[DFT-LDA] Sc2In3AlN6 [Pm] (remark: doubtful): m_h* (harmonic average over directions) = 0.740 m_0
[HSE06@PBE] CdMgCl2Br2 [Cm]: calculated direct gap E_g,dir = 4.679 eV
[optB88-vdW] Mo3WTe8 [Imm2] (remark: doubtful: it includes the strain energy of another functional's geometry): ΔE_f = -0.10 eV per atom
[DFT (PBE)] VNbTi2Si4 [Pmmm], -3% equibiaxial strain in (001): atomic volume = 14.2 Å³ per atom